triclinic intermetallic Ca$_3$RhZn$_3$ (P$\bar{1}$, #2), Cu replacing Zn (3-fold site), 1 in every 12 substituted / PBEsol / ΔE$_{sub}$: 0.7 eV
CdHgS2 (I-42d), (110) surface, 6.2 Å film / r2SCAN+SOC / E$_{vac}$ − E$_{CBM}$: 4.3 eV
BaScAu (P4/nmm), (101) surface, 12.1 Å film / HSE03+SOC / electron work function: 3.0 eV
tetragonal intermetallic LaScPd$_6$ (P4/mmm, #123), neutral Pd vacancy (next to 8 Pd and 4 Sc), simulation box of 32 atoms / r2SCAN+SOC / DOS near E$_F$ (about ±0.4 eV): 0.344 states/eV per atom